Calculated properties

Crystal	Case	Theory	Remark	E_a(from adsorbed state, 250 °C) in the Arrhenius rate law [eV]	Decadic logarithm of the rate coefficient in s⁻¹ for reaction out of the adsorbed state at 250 °C	Base-10 logarithm of the reverse rate coefficient in s⁻¹ at 250 °C	log10 of the reaction probability at 250 °C
Cu2O(100) with 5.6 bridging OH/nm² (model of native copper oxide)	reaction C4H12NOSi* + H2 → C4H13NOSi + H* at a full inhibitor layer of bis(dimethylamino)dimethylsilane (bound by SiMe2(NMe2)2 + H* → SiC4H12N* + C2H7N; 1.4 per nm²), 1.43 nm² periodic slab, gas held at 10 Pa	transition-state theory on HSE06-D3(BJ)//r2SCAN+rVV10	r2SCAN+rVV10 missed its lab check on layers' densities and losses	0.93	1.9	12.1	-11.9